Simulation summary

Na on Zn's site in ZnInGaO4 in R3m (with the pure elements as reservoirs) was studied in HSE (remark: a lower state may be missing; not checked against measurements), where its formation energy with the Fermi level at midgap equals 1.75 eV, its equilibrium charge state for a mid-gap Fermi level equals -1 e, its formation energy at the VBM for charge state +1 equals 2.31 eV, its formation energy at the VBM for charge state 0 equals 2.62 eV and its formation energy at the VBM for charge state -1 equals 3.28 eV.

The band of the bend of CH bonded to two C (mixed with the C-C stretch of CH bonded to two C; the highest in wavenumber of 8 such; 2 modes per cell) at the reacting site after the step aniline → NHPh* + H* (aniline dissociates at a bond to H) on adsorbate-free Cu(111) (slab model with a cell area of 0.9 nm²) was studied in r2SCAN+rVV10 (remark: such values missed their lab check in r2SCAN+rVV10; the product may have lower forms), where its lowest harmonic frequency in the band equals 1454 1/cm and its upper end of the band's harmonic frequency range equals 1486 1/cm.

AlMe3 adsorbed on α-cristobalite SiO2(101) with 4.9 Si-H per nm² (associative (non-dissociative) adsorption at 0.61 nm⁻²) was studied in RPA+rSE@PBEsol//r2SCAN+rVV10 (remark: not checked against measurements; counts from the monomer, though the vapour can be largely dimers), where its electronic adsorption energy ΔE_ads, exothermic negative equals -0.56 eV.

The Hf–vacancy pair moving on the Zr sublattice in m-ZrO2 (path: the lowest for long-range travel along one line, charge -4) was studied in HSE (remark: not checked against measurements), where its diffusion energy barrier equals 2.97 eV.

the reaction CCN* → C2* + N* on Ru/Si-terminated CsCl-type RuSi(110) was studied in harmonic transition-state theory on optB88-vdW//rev-vdW-DF2 (remark: the same calculation in rev-vdW-DF2 missed its lab check on barriers; a much lower path may exist), where its lg(k_fwd/s⁻¹) at 200 °C equals -10.0, its lg(k_fwd/s⁻¹) at 300 °C equals -6.2, its lg(k_fwd/s⁻¹) at 400 °C equals -3.6 and its log₁₀(k_−1/s⁻¹), reverse step, per site with θ = 1 for each reacting adsorbate, T = 300 °C equals -1.0.

Pt(Al) in wurtzite AlN (q = -3, Pt relaxed off-site, no electron–phonon scattering, defect density 1e20 cm⁻³, T = 300 K, relaxation time approximation) was studied in HSE06 (partly with r2SCAN force constants) + T-matrix and Boltzmann transport (remark: the same calculation in r2SCAN missed its lab check on dopants that give free carriers; the defect's scattering is probably a little low), where its frequency at which the cumulative κL reaches 50% of its total equals 6.0 THz and its phonon mean free path (MFP) at which cumulative κ reaches 50% of the total equals 42 nm.

the reaction Ti(CH3)2Cp2(g) + 2 SiCl4(g) + 8 H2(g) → TiSi2(s) + 6 C2H4(g) + 8 HCl(g) was studied in optB88-vdW//rev-vdW-DF2 (remark: this method missed its lab check, putting depositions too far uphill), where its reaction energy without zero-point or thermal corrections equals 7.44 eV, its thermodynamic driving force as ΔG of reaction at 200 °C, each gas at 1 bar equals 4.83 eV, its thermodynamic driving force as ΔG of reaction at 300 °C, each gas at 1 bar equals 4.19 eV and its thermodynamic driving force as ΔG of reaction at 400 °C, each gas at 1 bar equals 3.58 eV.

the gas-phase dissociative electron attachment e⁻ + AlBr3(OMe2) → AlBr2(OMe2) + Br⁻ was studied in PBE0-D3(BJ)//ωB97X-D3(BJ) (remark: not checked against measurements), where its thermodynamic threshold energy at 0 K equals 1.18 eV.

Within RPBE ΔSCF on r2SCAN+rVV10 geometries, a Hf atom (bonded to 10 C and 2 Cl, and to Ru of the surface) of intact adsorbed HfCp2Cl2 on adsorbate-free Ru(0001) (at a coverage of 0.99/nm²) (remark: its lab check passed, but had no case like this; its calibration, in a metal, may not carry over; at best metastable, as a reacted form is lower; less sure for a transition metal in a compound) is found to have a Hf 4f7/2 BE (vs. EF, one-point calibration to experiment) of 16.08 eV.

the surface reaction NiI2_ads → NiI_ads + I_ads on NiSi(111), Ni/Si termination was studied in r2SCAN+rVV10//rev-vdW-DF2 (remark: this method puts whole depositions too far uphill), where its ΔrE for separately adsorbed species equals -0.71 eV.

Within r²SCAN, an O atom (bonded to 4 In; 3.13 Å from the defect) at an O vacancy (charge 0; the missing O was bonded to 4 In; nearest metals In at 1.9 Å, In at 2.1 Å, In at 2.3 Å, In at 2.3 Å and In at 3.4 Å) in amorphous In-Ga-Zn-O (In:Ga:Zn = 10:1:1) (remark: not checked against measurements; a learned potential made the glass; with the core hole its sign may differ) is found to have an initial-state O 1s core-level binding energy shift relative to the O average in the defect-free film of 0.46 eV and an initial-state O 1s core-level shift (CLS) from the same atom's binding energy in the pristine structure of 0.07 eV.

Within HSE, a Ga vacancy with added 2 H near the interface of amorphous SiO2 on amorphous InGaZnO4 (model 2) (2.4 Å into the a-InGaZnO4 from interface 1) (remark: one site in one model; the defect moves or rebonds away from this site; includes a wider rearrangement of the stack; this method missed its lab check) is found to have a (+3/+1) charge transition level above the VBM of amorphous InGaZnO4 of 1.21 eV and a (+1/-1) charge transition level above the VBM of amorphous InGaZnO4 of 1.37 eV.

Within rev-vdW-DF2, the formation of MoO* and N(CH3)2* from MoO(N(CH3)2)* on the (111)-oriented Mo surface (remark: this method missed its lab check) is found to have a barrier height from the adsorbed reactant to the transition state of 0.65 eV.

Within RPBE//rev-vdW-DF2, Ti(C2H5)Cl3* → Ti(C2H4)Cl3* + H* on the Al-terminated Al3Ti(110) surface (remark: the program warned about an electronic state; further bonds break past the saddle) is found to have a barrier height from the adsorbed reactant to the transition state of 0.84 eV.

Within transition-state theory on r2SCAN+rVV10, the reaction Mo(NtBu)2(NMe2)2 → Mo(NtBu)(NMe2)2* + NtBu* (Mo(NtBu)2(NMe2)2 = bis(tert-butylimido)bis(dimethylamido)molybdenum) at a full inhibitor layer of acetic acid (bound by AcOH → C2H3O2* + ½ H2; 7.4 per nm²), less one molecule per cell, on clean tungsten (110) surface (1.48 nm² supercell, gas pressure 10 Pa) (remark: not checked against measurements; a surface atom is drawn up, over an unknown barrier; from a constrained structure, not a true saddle; the inhibitors move aside, over an unknown barrier; with estimated vibrations) is found to have a lg(A/s⁻¹) for the forward reaction of the adsorbed reactant, T = 250 °C of 9.2 and a log10 of the rate constant from the adsorbed state in s⁻¹ at 250 °C of -73.9.

Within r2SCAN on r2SCAN+rVV10 geometries, a Cl atom (bonded to Al, and to Rh of the surface; one of 2 alike) of intact adsorbed AlCl3 on adsorbate-free Rh(111) (at a coverage of 1.01/nm²) (remark: at best metastable, as a reacted form is lower) is found to have a Cl Bader charge (ground state) of -0.66 e, a net Bader charge of the core-ionized chlorine atom, core-hole charge included of -0.07 e and a screening electrons gained by the adsorbate with the core hole (Bader count, which overstates charge transfer) of 0.53.